Calculated properties

At the r²SCAN level, Cu3Nb(PO4)4 (space group #6) shows a per-atom electron population of the occupied Cu(3d) states of 9.1, a Cu 3d-band center vs. E_F (occupied states) of -2.42 eV, a per-atom electron population of the occupied Nb(4d) states of 2.5, a Nb 4d-band center vs. E_F (occupied states) of -6.23 eV, a per-atom electron population of the occupied P(3p) states of 1.0 and a P 3p-band center vs. E_F (occupied states) of -6.31 eV.
According to r²SCAN, Ir2ZnSn2 intermetallic (space group #71) has a per-atom electron population of the occupied Sn(5p) states of 2.7 and a Sn 5p-band center vs. E_F (occupied states) of -4.44 eV.
According to r2SCAN+rVV10, thallium bismuth neptunium telluride (Tl3Bi2NpTe6) (space group #12) has a per-atom electron population of the occupied Tl(6s) states of 1.9, a VBM-referenced center of mass of the occupied Tl 6s partial DOS of -5.09 eV, a per-atom electron population of the occupied Tl(6p) states of 1.1, a per-atom electron population of the occupied Bi(6s) states of 2.0, a VBM-referenced center of mass of the occupied Bi 6s partial DOS of -11.04 eV and a per-atom electron population of the occupied Bi(6p) states of 2.5.
According to r²SCAN, zirconium cobalt silicide (Zr2Co2Si) (space group #15) has a per-atom electron population of the occupied Zr(4d) states of 3.1, a Zr 4d-band center vs. E_F (occupied states) of -2.26 eV, a per-atom electron population of the occupied Co(3d) states of 7.9, a Co 3d-band center vs. E_F (occupied states) of -1.89 eV, a per-atom electron population of the occupied Si(3p) states of 3.1 and a Si 3p-band center vs. E_F (occupied states) of -3.71 eV.
At the r²SCAN level, Hf2Be17 intermetallic (space group #194) shows a per-atom electron population of the occupied Hf(5d) states of 2.9 and a Hf 5d-band center vs. E_F (occupied states) of -2.37 eV.
According to r²SCAN, zirconium tin oxide (Zr5Sn3O) (space group #193) has a per-atom electron population of the occupied O(2p) states of 4.9 and an O 2p-band center vs. E_F (occupied states) of -6.34 eV.
According to r²SCAN, Na2TiOS2 (space group #14) has a per-atom electron population of the occupied Ti(3d) states of 2.4, a VBM-referenced center of mass of the occupied Ti 3d partial DOS of -2.62 eV, a per-atom electron population of the occupied O(2p) states of 4.9, a VBM-referenced center of mass of the occupied O 2p partial DOS of -3.65 eV, a per-atom electron population of the occupied S(3p) states of 5.0 and a VBM-referenced center of mass of the occupied S 3p partial DOS of -1.07 eV.
At the r²SCAN level, NbCr4Sn intermetallic (space group #216) shows a per-atom electron population of the occupied Nb(4d) states of 4.4, a Nb 4d-band center vs. E_F (occupied states) of -2.34 eV, a per-atom electron population of the occupied Cr(3d) states of 5.2, a Cr 3d-band center vs. E_F (occupied states) of -2.09 eV, a per-atom electron population of the occupied Sn(5s) states of 1.1 and a Sn 5s-band center vs. E_F (occupied states) of -9.14 eV.
At the r²SCAN level, TaRhPt2 (space group Amm2) shows a per-atom electron population of the occupied Ta(5d) states of 3.8, a Ta 5d-band center vs. E_F (occupied states) of -3.92 eV, a per-atom electron population of the occupied Rh(4d) states of 8.3, a Rh 4d-band center vs. E_F (occupied states) of -3.06 eV, a per-atom electron population of the occupied Pt(5d) states of 8.9 and a Pt 5d-band center vs. E_F (occupied states) of -4.37 eV.
According to r²SCAN, strontium aluminum germanide (SrAlGe) (space group #187) has a per-atom electron population of the occupied Al(3p) states of 2.5, an Al 3p-band center vs. E_F (occupied states) of -3.27 eV, a per-atom electron population of the occupied Ge(4s) states of 1.3, a Ge 4s-band center vs. E_F (occupied states) of -9.43 eV, a per-atom electron population of the occupied Ge(4p) states of 3.5 and a Ge 4p-band center vs. E_F (occupied states) of -3.05 eV.
According to r2SCAN+U, CrGeRuO6 (space group #102) has a per-atom electron population of the occupied Ru(4d) states of 5.6, a VBM-referenced center of mass of the occupied Ru 4d partial DOS of -4.39 eV, a per-atom electron population of the occupied O(2p) states of 4.9 and a VBM-referenced center of mass of the occupied O 2p partial DOS of -3.89 eV.
According to r2SCAN+rVV10, cesium manganese vanadium sulfide (Cs2MnVS4) (space group #70) has a per-atom electron population of the occupied S(3p) states of 4.9 and a VBM-referenced center of mass of the occupied S 3p partial DOS of -3.08 eV.